Simulation summary

LuReNiAl (space group F-43m) / DFT-PBE / density of states N(E) averaged over approximately E_F ± 0.4 eV: 0.784 states/eV per atom
hexagonal barium cobaltate, point defect Sr_Ba, 25% Sr-doped / optB88-vdW (remark: doubtful: the cells may differ in a second way, such as a distortion that only some of them made, so their differences needn't come from the stated change) / density of states N(E) averaged over approximately E_F ± 0.4 eV: 0.443 states/eV per atom
B2 AlRu (space group Pm-3m), point defect Nb_Al, 25% Nb-doped / DFT-r2SCAN / density of states N(E) averaged over approximately E_F ± 0.4 eV: 0.504 states/eV per atom
Hf3VSi4Ge4 (space group C222) / LAK / density of states N(E) averaged over approximately E_F ± 0.4 eV: 0.271 states/eV per atom
InH2F (space group P4/mmm), point defect Hg_In, site fraction 1/8 / optB88-vdW / density of states N(E) averaged over approximately E_F ± 0.4 eV: 0.063 states/eV per atom
In3GaSe5S (space group P1) / DFT (LDA) (remark: doubtful) / density of states N(E) averaged over approximately E_F ± 0.4 eV: 0.035 states/eV per atom
In4O3Te3 (space group P1), point defect Va_O^× (site 3 of 3), periodic cell with 30 atoms / DFT-r2SCAN (remark: doubtful: the cell's symmetry or starting geometry may have kept it from a lower structure) / density of states N(E) averaged over approximately E_F ± 0.4 eV: 0.225 states/eV per atom
Ag2Li4BiSb (space group P4/nmm) / PBE+D3(BJ) (remark: doubtful) / density of states N(E) averaged over approximately E_F ± 0.4 eV: 0.167 states/eV per atom
ZrMoS4 (space group P-6m2) / LAK (remark: doubtful) / density of states N(E) averaged over approximately E_F ± 0.4 eV: 0.152 states/eV per atom
CsOs2O6 (space group I41/amd), N substituting for O, 1 in 24 / DFT-PBEsol (remark: doubtful: the average over energy may be far from the value at the Fermi level itself, and can even change the other way) / density of states N(E) averaged over approximately E_F ± 0.4 eV: 0.525 states/eV per atom
SrAuSi3 (space group I4mm) / DFT-r2SCAN / density of states N(E) averaged over approximately E_F ± 0.4 eV: 0.262 states/eV per atom
ordered W0.5Mo0.5N (space group P3m1), point defect Sn_W (site 2 of 2), 25% Sn-doped / DFT (LDA) / density of states N(E) averaged over approximately E_F ± 0.4 eV: 0.315 states/eV per atom
Li4Fe4PAs3 (space group Amm2), point defect Au_Li (next to 5 As and 4 Fe), 12.5% Au-doped / MS2 / density of states N(E) averaged over approximately E_F ± 0.4 eV: 0.502 states/eV per atom
Ta2NbC3 (space group P-3m1), point defect Va_Nb^×, periodic cell with 24 atoms / DFT-PBE / density of states N(E) averaged over approximately E_F ± 0.4 eV: 0.280 states/eV per atom
TaWSi4 (space group Cmmm), neutral Si vacancy (next to 5 Si, 3 Ta and 2 W), 36-atom cell / DFT-PBEsol / density of states N(E) averaged over approximately E_F ± 0.4 eV: 0.337 states/eV per atom
TiMoTe4 (space group P-6m2), point defect Va_Mo^×, periodic cell with 24 atoms / DFT-PBE / density of states N(E) averaged over approximately E_F ± 0.4 eV: 0.709 states/eV per atom